Computed values

Formula  Space group  Case  Functional  Remark  Result  experiment
purple plague (AuAl₂)  No. 225  on the lattice of AuGa2  DFT-PBEsol  -  c44 50.90 GPa; Poisson's ratio νH in the Hill approximation 0.313; polycrystalline P-wave velocity 4.461 km s⁻¹; transverse acoustic velocity vT in polycrystalline form 2.326 km s⁻¹; elastic Debye temperature θD 291.6 K  unstrained AuAl2 (CaF2 type, Fm-3m): Debye temperature 297 K (calorimetric, from 1.4-4.2 K heat capacity, low-temperature calorimetry)
trigonal Cd₂Zn₆S₇Se  No. 156  -  Stillinger-Weber (force field)  -  c44 27.16 GPa; Poisson's ratio νH in the Hill approximation 0.323; polycrystalline P-wave velocity 5.300 km s⁻¹; transverse acoustic velocity vT in polycrystalline form 2.708 km s⁻¹; elastic Debye temperature θD 325.7 K  -
trigonal WCr₃Al₂C₂  No. 156  -  PET-OMat-S (machine-learned potential)  -  c44 110.6 GPa; Poisson's ratio νH in the Hill approximation 0.241; polycrystalline P-wave velocity 6.633 km s⁻¹; transverse acoustic velocity vT in polycrystalline form 3.875 km s⁻¹; elastic Debye temperature θD 562.0 K  -
Au  Fm-3m  -  DFT-PBE  -  c44 26.42 GPa  C44 42.3 GPa (single crystal, 298 K)
rhombohedral CdIn₄As₄Te  No. 160  -  MACE-MPA-0 (machine-learned potential)  -  c44 14.53 GPa; Poisson's ratio νH in the Hill approximation 0.335; polycrystalline P-wave velocity 3.673 km s⁻¹; transverse acoustic velocity vT in polycrystalline form 1.829 km s⁻¹; elastic Debye temperature θD 194.4 K  -
tetragonal sodium  No. 139  -  PET-OMat-S (machine-learned potential)  -  c44 5.61 GPa; Poisson's ratio νH in the Hill approximation 0.351  Na (bcc, Im-3m): Poisson's ratio 0.32 (polycrystal, derived from measured elastic moduli)
beta-lanthanum  -  -  DFT-PBE  -  c44 18.87 GPa  C44 18 GPa (fcc, single crystal, 298 K, metastable fcc phase)
tetragonal Nb₂ZrTiO₈  No. 111  -  SevenNet-l3i5+D3(BJ) (machine-learned potential)  doubtful: the cell is unstable against strain in DFT  c44 20.90 GPa; Poisson's ratio νH in the Hill approximation 0.414; polycrystalline P-wave velocity 6.375 km s⁻¹; transverse acoustic velocity vT in polycrystalline form 2.440 km s⁻¹; elastic Debye temperature θD 373.7 K  -
CaFeCoSb2  I-4m2  -  PET-OMat-S (machine-learned potential)  not the ground state  c44 31.41 GPa  -
Li2Fe2CS  P4mm  -  MACE-MPA-0 (machine-learned potential)  -  c44 20.47 GPa; Poisson's ratio νH in the Hill approximation 0.240; polycrystalline P-wave velocity 5.439 km s⁻¹; transverse acoustic velocity vT in polycrystalline form 3.182 km s⁻¹; elastic Debye temperature θD 452.3 K  -
Au3Al  Pm-3m  -  DFT-PBE  -  c44 35.39 GPa; Poisson's ratio νH in the Hill approximation 0.419; polycrystalline P-wave velocity 3.379 km s⁻¹; transverse acoustic velocity vT in polycrystalline form 1.261 km s⁻¹; elastic Debye temperature θD 164.7 K  -
B1 indium arsenide  -  -  DFT-r2SCAN  -  c44 21.72 GPa; Poisson's ratio νH in the Hill approximation 0.305; polycrystalline P-wave velocity 4.115 km s⁻¹; transverse acoustic velocity vT in polycrystalline form 2.180 km s⁻¹; elastic Debye temperature θD 255.2 K  InAs (F-43m): Poisson's ratio 0.3, longitudinal speed of sound 4.28 km/s, transverse speed of sound 2.35 km/s; InAs (sphalerite, F-43m): Debye temperature 249 K
trigonal Ti₃Cr₃Al₂C₄  No. 156  -  PET-OMat-S (machine-learned potential)  -  c44 112.2 GPa; Poisson's ratio νH in the Hill approximation 0.233; polycrystalline P-wave velocity 8.020 km s⁻¹; transverse acoustic velocity vT in polycrystalline form 4.735 km s⁻¹; elastic Debye temperature θD 691.0 K  -
HfTa5C6  P-3m1  -  PET-OMat-S (machine-learned potential)  -  c44 217.1 GPa; Poisson's ratio νH in the Hill approximation 0.244; polycrystalline P-wave velocity 6.231 km s⁻¹; transverse acoustic velocity vT in polycrystalline form 3.625 km s⁻¹; elastic Debye temperature θD 531.9 K  -
tetragonal Mo₂Ti₃N₅  No. 139  -  MACE-MPA-0 (machine-learned potential)  -  c44 56.37 GPa; Poisson's ratio νH in the Hill approximation 0.352; polycrystalline P-wave velocity 7.829 km s⁻¹; transverse acoustic velocity vT in polycrystalline form 3.737 km s⁻¹; elastic Debye temperature θD 585.6 K  -
trigonal In₃As₂Sb  No. 156  -  DFT-PBEsol  -  c44 21.00 GPa; Poisson's ratio νH in the Hill approximation 0.298; estimated Vickers hardness (empirical correlation) 3.531 GPa; polycrystalline P-wave velocity 3.802 km s⁻¹; transverse acoustic velocity vT in polycrystalline form 2.040 km s⁻¹; elastic Debye temperature θD 217.4 K  -